{"compound": "zinc-blende GaAs", "space_group": "F-43m", "system": "Fe on Ga's site, neutral, 5 unpaired electrons", "method": "hybrid DFT (HSE06)", "remark": "its small supercell probably lowers the symmetry", "distance from Fe to As (the 4 nearest As) [Å]": 2.45, "stretching force constant between Fe and As (the 4 nearest As) [eV/Å²]": 5.6}